First-principles data

Crystal & Space group & Method & Rigidity modulus [GPa] & E-modulus [GPa] \\
\hline
Cd2TeSe & R3m, No. 160 & r2SCAN+rVV10 & 14 & 38 \\
Mn2GeO6 & Pmma, No. 51 & r²SCAN & 131 & 335 \\
Ta2Re4Fe6Os & R-3m, No. 166 & r²SCAN & 105 & 274 \\
LaIrIn & Pnma & r²SCAN & 25 & 70 \\
La3CSb & Pnma, No. 62 & r²SCAN & 28 & 73 \\
Lu2NiSb2 & P-4m2, No. 115 & r²SCAN & 50 & 124 \\
Cs2NiPd29S4 & P1, No. 1 & r²SCAN & 30 & 78 \\
RbScO2 & P63/mmc, No. 194 & r²SCAN & 63 & 158 \\
LaCoGa & C2/m & r²SCAN & 32 & 82 \\
Cs12Pd5C10 & R-3, No. 148 & r²SCAN & 11 & 30 \\
tsumgallite (gallium oxide hydroxide) & - & r²SCAN & 83 & 207 \\
TiCoRu2Al2 & P3m1 & r²SCAN & 122 & 307 \\
Cd4Te3S & I-42m, No. 121 & r2SCAN+rVV10 & 14 & 38 \\
CrRh2Te4 & C2/m, No. 12 & r²SCAN & 35 & 90 \\
Li2CaLuMgAlN4 & P21/c & r²SCAN & 112 & 262 \\
NaCuS & P213, No. 198 & GGA-PBEsol & 13 & 35 \\
LuPdSn & F-43m & r²SCAN & 33 & 89 \\
AgInGeS4 & I-4, No. 82 & r²SCAN & 14 & 37 \\
Ca4GeSi & P21/m & r²SCAN & 24 & 59 \\
V4Ni2Pt3 & Immm, No. 71 & r²SCAN & 112 & 287 \\
Ni3Ta7O20 & C2/m, No. 12 & r²SCAN & 96 & 248 \\
Mg3GeN & Pm-3m & r²SCAN & 49 & 125 \\
Ca2TeSe & R-3m, No. 166 & r2SCAN+rVV10 & 32 & 78 \\
calcite lutetium orthoborate & R-3c, No. 167 & r²SCAN & 71 & 184 \\
Zr2Ge2SbTe & P4/nmm, No. 129 & r2SCAN+rVV10 & 54 & 125 \\
KLaTh2Te4 & R-3m, No. 166 & GGA-PBEsol & 16 & 42 \\
NiZn2 & P-62m, No. 189 & r²SCAN & 43 & 118 \\
Bi2MgSe4 & P4122, No. 91 & r²SCAN & 25 & 62 \\
Ti2TaO6 & C2/m & r2SCAN+U & 137 & 347 \\
BaTaReO7 & R-3 & r²SCAN & 25 & 68 \\
MgRuRhIrGeSi & Pnma, No. 62 & r²SCAN & 53 & 140 \\
KCuRh2Se4 & R3m, No. 160 & r2SCAN+rVV10 & 27 & 73 \\